Simulation summary

With HSE06+D3, we obtain for SeTe in P3221, trigonal a heat of formation of -0.01 eV per atom.
Calculations on NiInO3 (nickel indium oxide) in Pnma, orthorhombic with r²SCAN yield a density ρ of 7.32 g/cm3, an energy above the convex hull of competing phases of 48 meV/atom, a cohesive energy (E_coh) of 4.53 eV per atom and a density of states at the Fermi level of 0.13 per eV per atom.
With r2SCAN+rVV10, we obtain for ScTe (scandium telluride) in P-3m1, trigonal a modulus of rigidity of 35 GPa and a Young's modulus (Y) of 91 GPa.
Calculations on Zr2MoO6 in P-1 with r2SCAN+U (remark: the magnetic order is undecided) yield a magnetic moment per atom of 0.22 Bohr magnetons per atom.
Calculations on HfCu3 intermetallic in P63/mmc, hexagonal with r²SCAN yield a volume per atom of 14.1 Å^3/atom.
Calculations on Cd5OS4 in I-4m2, tetragonal with HSE06 yield a computed band-gap energy of 1.72 eV.
With r²SCAN, we obtain for NbNi2Si2 (niobium nickel silicide) in I4/mmm, tetragonal a volume per atom of 12.8 Å^3/atom.
Calculations on Ta5S (tantalum sulfide) in P4/nmm, tetragonal with r2SCAN+rVV10 yield a volume per atom of 17.4 Å^3/atom.
Calculations on K4O12Si5 in I-4, tetragonal with r²SCAN yield a heat of formation of -2.72 eV per atom.
Calculations on RbKCu2Se2 (rubidium potassium copper selenide) in P-3m1, trigonal with HSE06 yield a heat of formation of -0.82 eV per atom.
Calculations on ZrIrAl intermetallic in P-62m, hexagonal with HSE06 yield a magnetic moment per atom of 0.00 Bohr magnetons per atom.
Calculations on Ca3CeNaO13V3 in P1, triclinic with r2SCAN+U yield a density ρ of 3.79 g/cm3 and an energy above the convex hull of competing phases of 23 meV/atom.